Computed values

Crystal	Symmetry	System	Method	Remark	avg. Fermi velocity v_F [10⁵ m/s]
B2 PdIn	-	+3.6% biaxial strain in the (110) plane	LDA	doubtful	9.548
L10 AuCu	P4/mmm, No. 123	-0.8% uniaxial strain along [110]	HSEsol	doubtful	11.18
hexagonal Al	P6/mmm, No. 191	-	HSE06	doubtful	16.41
B2 CoGa	-	-	r2SCAN-L	-	2.557